First-principles data

[GGA-PBEsol] OH/H-terminated AlN(10-10) (one OH on each surface Al, one H on each surface N), band of the O-H stretch of weakly hydrogen-bonded OH bonded to Al (6 modes per cell), cell covering 0.9 square nanometres: mean length of the stretching bonds = 0.977 Å
[HSE06 on r2SCAN+rVV10 geometries] 5-layer stack of BN in Ab Ca Ac Cb Bc stacking, atomic planes listed from the bottom, A/B/C for anions and a/b/c for cations (remark: not checked against measurements): valence band maximum relative to the vacuum above (at 0.93 of the way from Γ to K) = -6.525 eV, share of the valence band maximum on layer 1 from the bottom = 6 %, share of the valence band maximum on layer 2 from the bottom = 44 %, share of the valence band maximum on layer 3 from the bottom = 43 %, share of the valence band maximum on layer 4 from the bottom = 5 %, share of the valence band maximum on layer 5 from the bottom = 1 %
[r2SCAN+rVV10] amorphous SiO2 with 4.1 OH per nm², TaCl5 adsorbed on a full inhibitor layer of (dimethylamino)trimethylsilane (bound by SiMe3(NMe2) + H* → SiC3H9* + C2H7N; 2.8 per nm²), 1.45 nm² cell (remark: one patch of a glass that a learned potential made; the slab has a lower form): shortest distance from the molecule's Cl to an inhibitor's H = 2.88 Å, height of the precursor's Ta above the undisturbed layer's top heavy atom = 1.4 Å, net Bader charge of the adsorbed molecule = 0.00 e
[ωB97M-V//ωB97X-D3(BJ)] gaseous RuCl2(OH), name: dichloro(hydroxo)ruthenium (remark: a ground state's spin is unsure): Ru 4d share of the orbital emptied by vertical ionization = 77 %, Cl 3p share of the orbital emptied by vertical ionization = 15 %, Ru 5s share of the orbital emptied by vertical ionization = 6 %, root-mean-square radius of the orbital emptied by vertical ionization = 1.3 Å
[r2SCAN+rVV10] SiH4 adsorbed on bare hexagonal La2O3(0001), coverage 0.83 per nm², intact: net Bader charge on the adsorbate = 0.05 e, vacuum level shift on adsorption = 0.79 eV
[r2SCAN + defect scattering theory] Ru₂Si in Pnma, orthorhombic, Cl at the Ru position, 4c ruthenium site, first neighbor a silicon atom 2.44 Å away (remark: not checked against measurements): residual resistivity in the dilute limit (averaged over directions) = 66.3 μΩ cm per at.%, residual resistivity in the dilute limit (along a) = 88.2 μΩ cm per at.%, residual resistivity in the dilute limit (along b) = 38.5 μΩ cm per at.%, residual resistivity in the dilute limit (along c) = 72.2 μΩ cm per at.%
[r2SCAN+rVV10] slab model of the orthorhombic Pca21 Hf0.5Zr0.5O2 (110) surface (free-standing, 8 cation layers), unpassivated surfaces, -3% equibiaxial strain, polar direction c, Hf and Zr ordered in alternate layers (remark: not checked against measurements): in-plane stress along the cell's 4.91 Å edge (of the equally strained bulk crystal, positive if tensile) = -12.99 GPa, in-plane stress perpendicular to the cell's 4.91 Å edge (of the equally strained bulk crystal, positive if tensile) = -15.57 GPa, in-plane shear stress magnitude along the cell's 4.91 Å edge (of the equally strained bulk crystal) = 0.02 GPa
[PBEsol at r2SCAN's lattice] bixbyite indium oxide, nitrogen in an interstitial position (N_i), charge state 0, C1 symmetry: bond length N-O (at the defect) = 1.343 Å
[HSE06 on r2SCAN geometries] amorphous Ga2O3, O atom (bonded to 3 Ga; 3.91 Å from the defect) at interstitial H (charge +1; as a hydroxyl; nearest metals Ga at 2.4 Å, Ga at 2.5 Å, Ga at 2.6 Å, Ga at 2.7 Å and Ga at 3.2 Å) (remark: such values missed their lab check; a learned potential made the glass): quadrupole coupling C_Q of ¹⁷O = 5.13 MHz
[r2SCAN ΔSCF on HSE06 geometries] SiO2 on Si(001) (model 3), O atom (bonded to 2 Si at 1.61 to 1.62 Å with an angle of 139°; 3.8 Å from the defect's centre; 3.0 Å into the amorphous SiO2 from the interface) at a Si dangling bond (backed by three Si, a centre of the Pb family) with added Cl (charge 0; 0.2 Å into the Si from the interface) in a stack (remark: atoms' shifts narrowly missed their lab check; one small model of the interface): core-level O 1s binding-energy shift (relative to the mean line inside the amorphous SiO2 without the defect) = -0.29 eV
[r2SCAN meta-GGA] interstitial hydrogen in amorphous InGaZnO4, sample average (remark: a learned potential made the glass; not checked against measurements; the RPA puts such levels lower in energy; some of its traps are shallow in r2SCAN, and may ionise in a larger cell): transition level below conduction band (+1/-1, between each charge's most stable site) = -0.76 eV
[RPBE//r2SCAN+rVV10] clean Si(001)-(2×1) with one Sb substituted at the closest like top-layer site that is not bonded to the reaction site, reaction SiH4(g) → SiH3* + H* (dissociative adsorption) at the two atoms of one dimer (bare Si and bare Si), cell cross-section 2.36 nm² parallel to the surface (remark: not checked against measurements): adsorption energy before reaction (negative if bound) = 0.05 eV, reaction energy (from the separated reactants to the product) = -1.74 eV
[r2SCAN meta-GGA] beta-silicon nitride, carbon atom occupying a nitrogen lattice site complexed with a carbon atom occupying a silicon lattice site (CN–CSi), charge 0, Cs symmetry, local vibrational mode: the 3rd highest of 3, in a phonon gap (remark: may lie within the host's longitudinal optical band): share of the mode's kinetic energy (on the defect's C nearest to N) = 0.23, share of the mode's kinetic energy (on an N 1.55 Å from the defect's C, the highest in share of 3 such) = 0.21, share of the mode's kinetic energy (on the defect's C nearest to C) = 0.12, share of the mode's kinetic energy (on an N 1.55 Å from the defect's C, the 2nd highest in share of 3 such) = 0.06, share of the mode's kinetic energy (on an N 1.55 Å from the defect's C, the 3rd highest in share of 3 such) = 0.05, share of the mode's kinetic energy (on a Si 1.86 Å from the defect's C, the higher in share of 2 such) = 0.05
[PBEsol on HSE06 geometries] silicon, substitutional palladium impurity (PdSi), charge +1, spin 1/2, about C3v symmetry, nucleus: Pd with 4 Si at 2.38 to 2.40 Å, part of the defect, 2.4 Å from the atom with the most spin: net spin on the atom (in its Voronoi cell) = 0.157 electrons
[harmonic transition-state theory on optB88-vdW//rev-vdW-DF2] reaction TiI(a) → Ti(a) + I(a) on Ti5Si3(0001) with a mixed Si/Ti termination (remark: the same calculation in rev-vdW-DF2 missed its lab check on barriers; the saddle has no imaginary mode on a rigid slab): log10 of the forward rate constant in s⁻¹ (200 °C) = 11.1, log10 of the forward rate constant in s⁻¹ (300 °C) = 11.3, log10 of the forward rate constant in s⁻¹ (400 °C) = 11.4
[PW6B95-D3(BJ)//ωB97X-D3(BJ)] bimolecular gas-phase O-transfer step from WOCl4 + CO to WCl4 + CO2 (remark: the same calculation in ωB97M-V missed its lab check on activation energies; a far lower saddle may exist; strong spin-orbit coupling is left out): activation enthalpy at 298 K (from separated reactants, triplet path) = 313.2 kJ/mol
[RPBE-D3//r2SCAN+rVV10] WF6 adsorbed on bare monoclinic HfO2(001), coverage 0.95 per nm², reacted: split into WOF5 (with O from the surface, on Hf) and F (on Hf), 1 W-F bond opened (remark: not checked against measurements; the surface is metastable, as it has a lower form; other products may be lower): reactive adsorption energy from the gas (negative if exothermic) = -2.97 eV
[transition-state theory on HSE06-D3(BJ)//r2SCAN+rVV10] clean (100) surface of Si0.5Ge0.5 with p(2×2) ordering of buckled dimers, SiH2Cl2 adsorbed, 1.22 nm² surface unit cell, gas-phase pressure of 10 Pa (remark: not checked against measurements; a lower, reacted state exists; one random arrangement of the alloy): log10 of the equilibrium fractional coverage by the intact molecule, ignoring reactions (250 °C) = -6.3
[r2SCAN meta-GGA] amorphous ternary oxide containing indium and gallium in a mole ratio of 1 to 5, O atom (bonded to 1 In and 2 Ga; 3.55 Å from the defect) at interstitial H (charge -1; as H on metal; nearest metals Ga at 1.7 Å, In at 2.3 Å, Ga at 2.5 Å, In at 2.8 Å and In at 3.1 Å) (remark: such values missed their lab check; a learned potential made the glass; usually not the lowest form at this charge): quadrupole coupling C_Q of ¹⁷O = 5.12 MHz, field-gradient asymmetry η = 0.25
[r2SCAN+rVV10//rev-vdW-DF2] adsorbed SiCl4 on the Si-terminated (011) surface of MnP-type RhSi (axis convention b < a < c) (remark: the same calculation in rev-vdW-DF2 missed its lab check): adsorption energy (negative if bound) = -0.51 eV, formation energy (against HCl(g), SiH4(g) and H2(g)) = -3.83 eV
[PBE0-D3(BJ)/SMD//B3LYP-D4] hydrolysis of the Ga–P bond in the GaP cluster model Ga(OH)2(H2O)-PH2 by H2O in aqueous solution, no further explicit waters, etchant at 1 mol/L, hydrolysis (remark: this method missed its lab check; the change with temperature is unreliable; the metal has fewer neighbors than in many solids, so may react far more easily than its film; the metal may hold too few waters; ωB97M-V's barriers on metals are below measured ones): log10 of the Eyring rate per bond in s⁻¹ (80 °C, in pure water) = 1.8, log10 of the Eyring rate per bond in s⁻¹ (160 °C, in pure water) = 2.9
[r2SCAN+rVV10] La in place of Hf paired with a vacancy of O at the 180° domain wall on (100) in polar orthorhombic (Pca21) HfO2, with the tetragonal pattern kept and the polar layers in register, charge +1, defect at (0.5, 0, 0.5) and (0.25, -0.25, 0.25) of the non-polar parent's cell, 3-fold O site, one defect per 51 Å² of wall (remark: not checked against measurements; the defect changes its form as the wall passes; a layer can be half reversed, so the wall's places are only nominal; the wall slides freely from some places; the fixed cell favours places midway through a step; uncorrected for its images' field, which can attract the wall): binding energy to the wall (positive if they attract) = 0.364 eV
[HSE06 on r2SCAN+rVV10 geometries] Pca2₁ ZrO2 with 3.12% Mg on cation sites, compensated by vacancies on 1.56% of O sites, σ = 0, single SQS configuration, Zr31MgO63 (remark: not checked against measurements): computed band gap (counting any defect levels) = 5.1 eV
[LAK] nitrogen vacancy in an O-rich TiN(001)/a-Ta2O5/TiN(001) stack (5.2 additional O per nm²), 4.3 angstrom beneath interface no. 1 within the electrode, bonding partners 6 Ti, 8.6×10¹³ per square centimetre (remark: one site in one model; not checked against measurements): formation energy at the electrode's Fermi level (against N2 molecules) = 2.97 eV
[GGA-PBEsol] Pca2₁ ZrO2 with 6.25% Gd on cation sites, compensated by vacancies on 1.56% of O sites, (001) layer strained biaxially by +3%, random alloy modelled by a single Zr30Gd2O63 SQS, no domain walls, long axis as 1 and polarization direction as 3, fluorite taken as the nonpolar reference (remark: not checked against measurements): piezoelectric constant d33,f of a clamped film (along its normal) = -6.94 pm/V
[harmonic transition-state theory on rev-vdW-DF2] dissociation of adsorbed CH3NC(CH3)N to adsorbed CH3CNCH3 and N on Sc/Si-terminated ScSi(010) (unit cell with c < a < b) (remark: this method missed its lab check on barriers; the program warned about an electronic state): log10 of the forward rate constant in s⁻¹ (200 °C) = 1.6, log10 of the forward rate constant in s⁻¹ (300 °C) = 3.4, log10 of the forward rate constant in s⁻¹ (400 °C) = 4.7, log10 of the backward rate constant in s⁻¹ (300 °C, per site at unit coverages) = 8.5
[rev-vdW-DF2 on r2SCAN+rVV10 geometries] one Cu atom on a free-standing trigonal-prismatic (1H) MoS2 monolayer missing one S atom from its upper face (remark: not checked against measurements): barrier to pass through the sheet from where it lands (from above) = 4.99 eV, barrier to pass through the sheet from where it lands (from below) = 3.89 eV
[B2GP-PLYP-D3(BJ)//ωB97X-D3(BJ)] gaseous Rh(PF3)⁻, singlet, anion of: (trifluorophosphine)rhodium: electronic energy of the triplet relative to the singlet = 0.89 eV
[rev-vdW-DF2] the reaction SiClOCH3* → SiOCH3* + Cl* on Si-terminated NbSi2(10-12) (remark: not checked against measurements): reaction energy (each species adsorbed separately) = -0.59 eV
[r2SCAN+rVV10//rev-vdW-DF2] CF3C(O)2CHC(CF3)O adsorbed on Cu(111) (remark: the same calculation in rev-vdW-DF2 missed its lab check): formation energy (against H2O(g), CH4(g), HF(g) and H2(g)) = 9.99 eV
[ωB97M-V//r2SCAN+rVV10] monoclinic ZrO2(-111) ALD starting surface with 4.5 bridging hydroxyls (OH) per nm², reaction O-Zr(NMe2)3* + O3 → O-Zr(NMe2)2(NMeCH2-OOOH)* (oxidant's insertion; following O-H* + Zr(NMe2)4 → O-Zr(NMe2)3* + HNMe2; the grafted Zr is bonded to two O of the surface), cell cross-section 1.33 nm² parallel to the surface (remark: not checked against measurements; a higher saddle may lie on the way; a lower path may exist; one determinant describes ozone poorly): transition-state energy (relative to the separated reactants) = 0.12 eV, reverse barrier = 2.59 eV
[HSE06 on r2SCAN geometries] amorphous In-Ga-Zn-O (In:Ga:Zn = 1:1:2), Ga atom (bonded to 5 O at 1.90 to 2.04 Å), quenched sample no. 4, free of defects (remark: such values missed their lab check; a learned potential made the glass): quadrupole coupling C_Q of ⁷¹Ga = -11.7 MHz